Simulation summary

orthorhombic Ti₉Se₂ (010) contact on cubic CaSe (100) / r2SCAN+rVV10 with HSE06 band edges (remark: this method failed a lab check: a barrier's change between two metals on one substrate) / ΦBn: 0.55 eV / ΦBp: 2.29 eV
Cu3Au-type NbIr₃ (111) grown on hexagonal Cr₂AlC (0001) / r2SCAN+rVV10 / work of separation per unit area: 6.31 J/m^2 / shortest film–substrate distance: 2.61 Å / contact potential difference Φ(NbIr₃) − Φ(Cr₂AlC): 0.54 eV
Cu(001) on C(0001) (graphite structure) / r2SCAN+rVV10 (remark: this method failed its lab check) / interface separation energy: 0.46 J/m^2 / work of adhesion (capped at twice the metal surface energy): 0.46 J/m^2 / contact angle: 141 °; vs experimental value: Cu on C (graphite): work of adhesion 0.315 J/m² (liquid metal, contact angle)
P21/m MoTe2(001) on P63/mmc WS2(0001) / r2SCAN+rVV10 (remark: this method failed a lab check: work of separation) / work of separation per unit area: 0.29 J/m^2
Pt in place of Ni at the interface of NiSi2(111) on Si(111), type B, 1.95×10¹⁴ per cm² / DFT-HSE06 (remark: an idealized interface; the same calculation in r2SCAN failed its lab check) / substitutional impurity energy on the nickel site in the second atomic plane of NiSi₂, referenced to the principal interface site: 0.00 eV / substitutional impurity energy on the nickel site in the bulk region of NiSi₂, referenced to the principal interface site: 0.12 eV
Pb(001) on LiF(001) (rock salt structure) / r2SCAN+rVV10 with HSE06 band edges / ΦBn: 6.26 eV
cubic YH₂ (111) grown on orthorhombic Cd₂GeAs₄ (100) / r2SCAN+rVV10 (remark: this method failed a lab check: work of separation) / work of separation per unit area: 1.62 J/m^2
interface of PbTiO₃ with LaScO₃, pseudomorphic on GdScO₃(001) / a dielectric-dependent hybrid with spin–orbit coupling (remark: this method failed a lab check: barrier for electrons) / conduction band offset of LaScO₃ with respect to PbTiO₃: 2.786 eV
crystalline Ti₃MoN₄/a-HfO₂, interfacial oxygen 7 nm⁻² / DFT-r2SCAN (remark: a learned potential made the glass; this method failed its lab check) / effective workfunction Φ_eff: 5.642 eV
Ti/a-HfSiO₄ / r2SCAN with HSE06 band edges (remark: a learned potential made the glass; doubtful) / ΦBp: 4.861 eV
tetragonal TmOI (001)/orthorhombic YCuS₂ (101) stack / r2SCAN+rVV10 with HSE06 band edges (remark: 4f levels left out) / valence band offset of TmOI with respect to YCuS₂: -1.15 eV / conduction band offset of TmOI with respect to YCuS₂: 0.21 eV
hexagonal La (0001) contact on orthorhombic InS (010) / r2SCAN+rVV10 with HSE06 band edges (remark: this method failed a lab check: a barrier's change between two metals on one substrate) / ΦBn: 0.57 eV / ΦBp: 1.31 eV
interface of MgS₁₋ₓTeₓ (x = 0.125) with InP, pseudomorphic on InP(110) / HSE06 with spin–orbit coupling (remark: this method failed a lab check: barrier for electrons) / conduction band offset of InP with respect to MgS₀.₈₇₅Te₀.₁₂₅: -0.757 eV
interface of AlAs₁₋ₓPₓ (x = 0.625) with In₀.₁₈₇₅Al₀.₈₁₂₅As₀.₅₆₂₅P₀.₄₃₇₅, pseudomorphic on AlP₀.₈₁₂₅Sb₀.₁₈₇₅(110) / HSE06 with spin–orbit coupling / conduction band offset of In₀.₁₈₇₅Al₀.₈₁₂₅As₀.₅₆₂₅P₀.₄₃₇₅ with respect to AlAs₀.₃₇₅P₀.₆₂₅: 0.085 eV / valence band offset of AlAs₀.₃₇₅P₀.₆₂₅ with respect to In₀.₁₈₇₅Al₀.₈₁₂₅As₀.₅₆₂₅P₀.₄₃₇₅: -0.253 eV / calculated bandgap of AlAs₀.₃₇₅P₀.₆₂₅: 2.043 eV / calculated bandgap of In₀.₁₈₇₅Al₀.₈₁₂₅As₀.₅₆₂₅P₀.₄₃₇₅: 1.876 eV
Sr/InGaAs₂ (110) metal-semiconductor junction / r2SCAN with HSE06 band edges (remark: this method failed a lab check: a barrier's change between two contacts on one III–V crystal; this method failed a lab check: a barrier's change between two nitrides or other such compounds on Si or Ge) / ΦBn: -0.22 eV / ΦBp: 0.74 eV
cubic Mo₃Ga (100) grown on NaCl-type PaN (100) / r2SCAN+rVV10 / work of separation per unit area: 3.79 J/m^2 / shortest film–substrate distance: 2.08 Å / contact potential difference Φ(Mo₃Ga) − Φ(PaN): 1.51 eV
Pd₂As/Si (111) metal-semiconductor junction / r2SCAN with HSE06 band edges (remark: this method failed its lab check) / ΦBn: 0.63 eV / ΦBp: 0.49 eV
bct In (101) grown on orthorhombic Si₂N₂O (010) / r2SCAN+rVV10 (remark: this method failed a lab check: work of separation) / work of separation per unit area: 1.19 J/m^2
FeAl/BP (001) metal-semiconductor junction / r2SCAN with HSE06 band edges (remark: this method failed a lab check: a barrier's change between two contacts on one III–V crystal; this method failed a lab check: a barrier's change between two nitrides or other such compounds on Si or Ge) / ΦBn: 1.07 eV / ΦBp: 0.88 eV
W₅Si₃/AlSb (001) metal-semiconductor junction / r2SCAN with HSE06 band edges (remark: this method failed its lab check) / ΦBn: 1.02 eV / ΦBp: 0.56 eV
SiGe/a-Hf₀.₉Ti₀.₁O₂ interface / dielectric-dependent PBE0 (remark: a learned potential made the glass; this method failed its lab check) / calculated band gap of the dielectric: 5.824 eV
substitutional As on the Si site at the C54-TiSi₂(010)/Si(001) interface, 1.35×10¹⁴ per cm² / DFT-HSE06 (remark: an idealized interface; the same calculation in r2SCAN failed its lab check) / electron injection barrier at the contact: 0.38 eV / Schottky barrier height for holes: 0.77 eV
F-43m CdS(111)A on R-3c Fe2O3(0001) / r2SCAN+rVV10 with HSE06 band edges / valence band offset of CdS with respect to Fe₂O₃: 0.16 eV / conduction band offset of CdS with respect to Fe₂O₃: -1.17 eV
Pt in place of Ni at the interface of NiSi0.5Ge0.5(10-1) on Si0.5Ge0.5(111), 1.88×10¹⁴ per cm² / DFT-HSE06 (remark: an idealized interface; the same calculation in r2SCAN failed its lab check) / E_seg (relative to bulk NiSi₀.₅Ge₀.₅): -0.25 eV / n-SBH shift relative to the undoped interface: -0.04 eV
InGaAs₂/a-Y₀.₇Si₀.₃ON₀.₄₃ interface / dielectric-dependent PBE0 (remark: a learned potential made the glass; this method failed its lab check) / calculated band gap of the dielectric: 4.583 eV
hexagonal MoP (101̄1) grown on orthorhombic LaOS (111) / r2SCAN+rVV10 / shortest film–substrate distance: 1.89 Å / interface dipole potential: 1.39 eV
body-centered cubic Mo (110) grown on tetragonal BaTiO₃ (100) / r2SCAN+rVV10 (remark: this method failed a lab check: work of separation) / work of separation per unit area: 2.27 J/m^2
amorphous Zr0.8Y0.2O1.63N0.18 on GaN / dielectric-dependent PBE0 (remark: a learned potential made the glass) / calculated band gap of the dielectric: 4.767 eV
substitutional Fe on the Ga or In site at the In₀.₅Ga₀.₅P/GaAs(001) heterointerface, 1.56×10¹⁴ per cm² / DFT-r2SCAN / substitutional impurity energy on the indium site in the bulk region of In₀.₅Ga₀.₅P, referenced to the principal interface site: 0.04 eV / substitutional impurity energy on the gallium site in the bulk region of In₀.₅Ga₀.₅P, referenced to the principal interface site: -0.02 eV
P4/mmm NbIr(101) on P63/mmc Hf3Al3C5(0001) / r2SCAN+rVV10 / work of separation per unit area: 3.85 J/m^2 / shortest film–substrate distance: 2.41 Å / contact potential difference Φ(NbIr) − Φ(Hf₃Al₃C₅): 1.16 eV
monolayer α-In2Se3 (tetrahedral In down) on TiN(110) / r2SCAN+rVV10 (remark: the sheet didn't stay whole) / energy per unit area to separate the interface into unrelaxed slabs: 2.746 J/m^2 / interfacial spacing: 2.35 Å / contact work function: 3.061 eV / vacuum level change (sheet-covered minus bare surface): 2.106 eV
cubic SrPd₂ (110) contact on cubic ZnSe (110) / r2SCAN+rVV10 with HSE06 band edges (remark: this method failed a lab check: a barrier's change between two metals on one substrate) / ΦBn: 1.28 eV / ΦBp: 1.07 eV